DFT results

Task: estimate the r2SCAN+rVV10 result for In2SnTe in I-42d.
Answer: mass per unit volume 5.51 g/cc, energy relative to competing phases 21 meV/atom and cohesive energy per atom 3.02 eV atom⁻¹

Task: estimate the a learned potential (on structures that it relaxed and DFT didn't) result for La2MgTiO6 in P21/c (ion: H, by: interstitial, directions: 3).
Answer: 3D migration barrier of interstitial H (machine-learning potential) 0.56 eV

Task: estimate the PBEsol result for B20 PtGa.
Answer: volume 15 Å³ per atom

Q: What does r2SCAN give for the (101) surface of Ti3V2Re4Pd in P4/mmm?
A: The surface energy per unit area is 3.1 J/m2.

Task: estimate the r2SCAN+rVV10 result for NaAcTeSe (0001) in R3m, no. 160 (remark: may be polar).
Answer: surface energy per unit area 0.8 J/m2

Task: estimate the HSE06 result for calcium iridium phosphide (CaIr$_{2}$P$_{2}$) in P3$_{2}$21, no. 154.
Answer: calculated energy gap 0.7 eV

Task: estimate the r2SCAN result for ThZr$_{5}$GeN$_{2}$Te in Pmmn, no. 59.
Answer: net magnetic moment μ 0.0 μB per atom

Task: estimate the r2SCAN result for Co$_{3}$Ir intermetallic in P6$_{3}$/mmc, no. 194.
Answer: modulus of rigidity (G) 87 GPa and tensile modulus 234 GPa

Q: What does r2SCAN+rVV10 give for gold gallium telluride (AuGaTe$_{2}$) in I$\bar{4}$2d, no. 122?
A: The volume is 30 Å³ per atom.

Task: estimate the r2SCAN result for calcium beryllium oxide (CaBe$_{3}$O$_{4}$) in Ama2, no. 40.
Answer: calculated energy gap 4.6 eV

Q: What does r2SCAN give for niobium molybdenum telluride (Nb$_{4}$MoTe$_{4}$) in I4/m, no. 87?
A: The net magnetic moment μ is 0.0 μB per atom.

Task: estimate the r2SCAN result for the (11$\bar{2}$1) face of calcium iridium silicide (Ca$_{2}$IrSi$_{3}$) in P6/mmm, no. 191.
Answer: surface energy per unit area 1.1 J/m2

Q: What does r2SCAN give for Pd5Pb in P6/mmm?
A: The net magnetic moment μ is 0.0 μB per atom.

Task: estimate the r2SCAN result for zirconium nitride (Zr$_{14}$N$_{19}$) in Cmcm, no. 63.
Answer: B$_{0}$ 228 GPa

Task: estimate the r2SCAN result for MoSeCl in F$\bar{4}$3m, no. 216.
Answer: heat of formation -0.9 eV atom⁻¹

Task: estimate the r2SCAN+rVV10 result for Ag$_{2}$MgSiSe$_{3}$S in Cm, no. 8.
Answer: heat of formation -0.6 eV atom⁻¹